Simulation summary

According to SevenNet-0 (machine-learned potential), ZnCdMg₂TeSO₂ in Pm (remark: doubtful: the cell and its end members may not have kept one structure) has a formation energy referenced to the Pm phases of Mg₂CdZnS₂O₂ and Mg₂CdZnTe₂O₂ of 48.33 meV per atom.